Calculated properties

compound & symmetry & case & theory & volume per atom [Å^3/atom] \\
\hline
Mg₂ZnAl & P2₁/m, #11 & ordered P21/m structure with 0% unlike-atom pairs & r²SCAN & 18.6 \\